First-principles data

Formula, Symmetry, Case, Theory, Remark, Result
ThPt2B2C, "I4/mmm, No. 139", "(100) slab, 5.7-Å-thick slab", r2SCAN+SOC, -, DOS within ~0.2 eV of E_F 0.506 states/eV per atom
FeSb2O6, "P42/mnm, No. 136", "(100) slab, 9.4-Å-thick slab", DFT-r2SCAN, -, DOS within ~0.2 eV of E_F 0.210 states/eV per atom
Y2PdAs2, P63mc, -, DFT-r2SCAN, -, DOS within ~0.2 eV of E_F 0.182 states/eV per atom
Zr2AsN, -, "(110) film, about 8 Å thick ({100} on the underlying cubic axes), with C for the outermost As", DFT-PBEsol, doubtful, DOS within ~0.2 eV of E_F 0.331 states/eV per atom
BaAuO2, "P63/mmc, No. 194", -, DFT-PBEsol, "doubtful: a missing or small moment may come from starting with too little spin, or none", DOS within ~0.2 eV of E_F 1.495 states/eV per atom
Ti5GeSb2, "I4/mcm, No. 140", "(101) slab, 9.2-Å-thick slab", BEEF-vdW, -, DOS within ~0.2 eV of E_F 1.206 states/eV per atom
Nb2Mo, "I4/mmm, No. 139", "(001) slab, 14.6-Å-thick slab", WC, -, DOS within ~0.2 eV of E_F 1.033 states/eV per atom
Ir2RhCo3, "P3m1, No. 156", "(11-20) slab, 7.9-Å-thick slab", SOGGA, -, DOS within ~0.2 eV of E_F 1.308 states/eV per atom; electron spin polarization in an energy window around E_F -24.76 %; highest spin moment of any atom 1.879 Bohr magnetons
Y3Si, -, "(010)-oriented slab, approximately 14 Å thick, with La on the outermost Y sites", DFT-r2SCAN, -, DOS within ~0.2 eV of E_F 1.139 states/eV per atom
TaAu5, "P-62m, No. 189", "(10-10) slab, 17.1-Å-thick slab", optB88-vdW, -, DOS within ~0.2 eV of E_F 0.530 states/eV per atom
Sc5ZrN6, "C2/m, No. 12", "(010) slab, 9.5-Å-thick slab", DFT-PBEsol, -, DOS within ~0.2 eV of E_F 0.196 states/eV per atom
Sc3In2Se6, -, "(010)-oriented slab, ~12 Å thick, indexed on the ordered crystal's axes", DFT-HSE06, -, DOS within ~0.2 eV of E_F 0.182 states/eV per atom
FeIr2Pt, I-4m2, "(100) surface, 7.6 Å film", HISS, -, DOS within ~0.2 eV of E_F 0.387 states/eV per atom; electron spin polarization in an energy window around E_F -23.63 %; highest spin moment of any atom 3.708 Bohr magnetons
TiNb2Ru3, "P4/mmm, No. 123", "(110) slab, 8.6-Å-thick slab", DFT-HSE06, -, DOS within ~0.2 eV of E_F 0.519 states/eV per atom
HfTi4C2N3, "C2/m, No. 12", "(001) slab, 4.8-Å-thick slab", DFT-PBEsol, -, DOS within ~0.2 eV of E_F 0.365 states/eV per atom
BaLa2Co, "R-3m, No. 166", -, DFT-PBEsol, -, DOS within ~0.2 eV of E_F 0.907 states/eV per atom; mean magnitude of the group velocity on the Fermi surface 3.131 10⁵ m/s
CaPdGa2Ge, "I4mm, No. 107", "(100) slab, 8.2-Å-thick slab", PBEsol+SOC, -, DOS within ~0.2 eV of E_F 0.324 states/eV per atom
LaAu2Ag2, "I4/mmm, No. 139", -, DFT-PBEsol, -, DOS within ~0.2 eV of E_F 0.411 states/eV per atom; modulus of rigidity (Hill average) 26.23 GPa; Young's modulus (Voigt–Reuss–Hill average) 72.33 GPa; single-crystal elastic constant C11 113.9 GPa; single-crystal elastic constant C12 96.57 GPa; single-crystal elastic constant C13 81.54 GPa
TiPdNiAl, "F-43m, No. 216", -, DFT-r2SCAN, -, DOS within ~0.2 eV of E_F 0.811 states/eV per atom; mean magnitude of the group velocity on the Fermi surface 3.295 10⁵ m/s
BaLaPd2P2, "P-3m1, No. 164", "(11-20) slab, 4.2-Å-thick slab", DFT-PBEsol, doubtful, DOS within ~0.2 eV of E_F 1.144 states/eV per atom
NbW, "P4/nmm, No. 129", "(100) slab, 11.3-Å-thick slab", r2SCAN+SOC, -, DOS within ~0.2 eV of E_F 0.784 states/eV per atom
NpCu2Ge2, "I4/mmm, No. 139", "(100) slab, 8.0-Å-thick slab", DFT-r2SCAN, -, DOS within ~0.2 eV of E_F 0.487 states/eV per atom; electron spin polarization in an energy window around E_F 35.12 %; highest spin moment of any atom 3.962 Bohr magnetons
In2AlNAs2, P3m1, -, DFT-r2SCAN, -, DOS within ~0.2 eV of E_F 0.100 states/eV per atom
CaLa4Te5, "I4/mmm, No. 139", "(001) slab, 16.0-Å-thick slab", HISS, -, DOS within ~0.2 eV of E_F 0.358 states/eV per atom
Ca2Mg2Cu, "R-3m, No. 166", "(11-20) slab, 10.4-Å-thick slab", DFT-r2SCAN, -, DOS within ~0.2 eV of E_F 0.710 states/eV per atom
Mg3AuAg2, -, "(101) film, about 9 Å thick ({310} on the underlying cubic axes), with Cd for the outermost Ag", optB88-vdW, -, DOS within ~0.2 eV of E_F 0.388 states/eV per atom
UPb2, "Cmmm, No. 65", "(100) slab, 4.5-Å-thick slab", DFT-r2SCAN, -, DOS within ~0.2 eV of E_F 0.936 states/eV per atom; electron spin polarization in an energy window around E_F 26.29 %; highest spin moment of any atom 2.413 Bohr magnetons
VMo3, "Immm, No. 71", "(010) slab, 4.4-Å-thick slab", HSE12s, -, DOS within ~0.2 eV of E_F 1.057 states/eV per atom
Zr2AlN, "R-3m, No. 166", "(11-20) slab, 6.4-Å-thick slab", DFT-r2SCAN, -, DOS within ~0.2 eV of E_F 0.546 states/eV per atom
Co (cobalt metal), "P6/mmm, No. 191", "(0001) slab, 10.4-Å-thick slab", DFT-PBEsol, -, DOS within ~0.2 eV of E_F 0.870 states/eV per atom; electron spin polarization in an energy window around E_F -57.75 %; highest spin moment of any atom 1.996 Bohr magnetons
Hf2CN, I41/amd, "(101) surface, 8.1 Å film", DFT-r2SCAN, -, DOS within ~0.2 eV of E_F 0.178 states/eV per atom
SrAg4Ge2, "Cmmm, No. 65", "(100) slab, 8.8-Å-thick slab", DFT-r2SCAN, doubtful, DOS within ~0.2 eV of E_F 0.370 states/eV per atom